{"compound": "Fe2CoPdNi4", "space_group": "Pmmm", "method": "EAM (force field)", "frequency of the lowest Γ-point optical mode (negative values denote imaginary frequencies) [cm-1]": 125.4}
{"compound": "AuSn2Sb2", "space_group": "C2/c", "method": "DFT-PBEsol", "lattice parameter a [Å]": 12.00, "length of lattice vector b [Å]": 6.421, "unit-cell edge length c [Å]": 6.623, "mass per unit volume [g cm⁻³]": 8.969, "mean nearest-neighbor separation [Å]": 2.844, "lattice parameter β (conventional cell) [°]": 100.4}
{"compound": "W3MoSi8", "space_group": "C2/m", "system": "+3% biaxial strain in the (010) plane", "method": "PET-OMat-S (machine-learned potential)", "total energy per atom referenced to zero strain [meV/atom]": 36.67, "average in-plane stress (tensile positive) [GPa]": 13.44}
{"compound": "Cr3MnGaIn", "space_group": "P4mm", "method": "DFT-r2SCAN", "formation energy per atom [eV atom⁻¹]": 0.3}
{"compound": "Fe6CdSb4", "space_group": "P-6m2", "method": "DFT-PBE", "maximum site-projected spin moment [μ_B]": 2.380}
{"compound": "Cd3SeTe2", "space_group": "Cm", "system": "Cm ordered phase, 44% dissimilar pairs", "method": "PBE+D3", "ΔE relative to the Cm ordered structure (39% unlike pairs) [meV/atom]": 3.559}
{"compound": "CdZn2S3", "space_group": "P3m1", "method": "DFT-r2SCAN", "V/N [Å3/atom]": 21}
{"compound": "Sr3ScNbO7", "space_group": "I4mm", "method": "DFT-PBEsol", "conduction-band effective mass [m_0]": 0.43}
{"compound": "Ga6AsSb5", "space_group": "Cm", "system": "+0.5% biaxial strain in the (001) plane", "method": "PET-MAD-S 1.6 (machine-learned potential)", "total energy per atom referenced to zero strain [meV/atom]": 0.476, "average in-plane stress (tensile positive) [GPa]": 0.545}
{"compound": "hcp iridium", "space_group": "P63/mmc", "experimental value": "Ir (Fm-3m): density 22.5 g/cm³ (given as specific gravity)", "method": "DFT-PBE", "lattice parameter a [Å]": 2.748, "unit-cell edge length c [Å]": 4.445, "mass per unit volume [g cm⁻³]": 21.96, "mean nearest-neighbor separation [Å]": 2.731, "distance from iridium to the closest atom in its first coordination shell [Å]": 2.731, "longest Ir bond length in the first coordination shell [Å]": 2.748}
{"compound": "ordered Sc0.5Al0.5N", "space_group": "R-3m", "method": "DFT-PBEsol", "remark": "without LO-TO splitting", "highest optical phonon frequency at Γ [cm-1]": 739}
{"compound": "Pb2CGe", "space_group": "P3m1", "method": "SCAN", "formation energy per atom [eV atom⁻¹]": 1.0}